crystal; symmetry; case; functional; result
ordered CuGa₀.₅Al₀.₅S₂; No. 82; temperature: 300; Boltzmann equation in PET-MAD (on a structure that the potential relaxed and DFT didn't); free path beyond which half of the heat is carried at 300 K by the Boltzmann equation in a learned potential 193.9 nm
TaTeSe; P3m1; -; r2SCAN+rVV10; "highest plasma frequency of any direction 4.78 eV; mean plasma frequency within the layers 4.78 eV"